Calculated properties

Within r2SCAN+DMFT at 600 K with a fixed double counting, paramagnetic, Ti4MnIn2Ga (Pmmm) (double counting: fixed, bands: r2scan, kelvin: 600) is found to have a paramagnetic DMFT band gap of 0.0 eV, a DMFT mass enhancement 1/Z of 1.49, a Sommerfeld coefficient γ per formula unit from DMFT of 35.7 mJ/(mol K²), a largest long-time local moment (z component, paramagnetic DMFT) of 0.84 μ_B and a largest DMFT instantaneous on-site magnetic moment (z component) of 2.01 μ_B.
Within PBEsol+DMFT at 600 K with J = 0.3 eV and a fixed double counting, paramagnetic, ScCo2Ge (Fm-3m) (j: 0.3, double counting: fixed, bands: pbesol, kelvin: 600) is found to have a paramagnetic DMFT band gap of 0.0 eV, a DMFT mass enhancement 1/Z of 1.52, a Sommerfeld coefficient γ per formula unit from DMFT of 26.8 mJ/(mol K²), a largest long-time local moment (z component, paramagnetic DMFT) of 0.28 μ_B and a largest DMFT instantaneous on-site magnetic moment (z component) of 1.31 μ_B.
La12Fe6Sn (Im-3) (double counting: fixed, bands: pbesol, kelvin: 600) was studied in PBEsol+DMFT at 600 K with a fixed double counting, paramagnetic, where its paramagnetic DMFT band gap equals 0.0 eV, its DMFT mass enhancement 1/Z equals 2.29, its Sommerfeld coefficient γ per formula unit from DMFT equals 260.7 mJ/(mol K²), its largest long-time local moment (z component, paramagnetic DMFT) equals 1.25 μ_B and its largest DMFT instantaneous on-site magnetic moment (z component) equals 2.12 μ_B.
Within r2SCAN+DMFT at 600 K with a fixed double counting, paramagnetic, Fe3CuAl4 (I4/mmm) (double counting: fixed, bands: r2scan, kelvin: 600) is found to have a paramagnetic DMFT band gap of 0.0 eV, a largest long-time local moment (z component, paramagnetic DMFT) of 0.35 μ_B and a largest DMFT instantaneous on-site magnetic moment (z component) of 1.60 μ_B.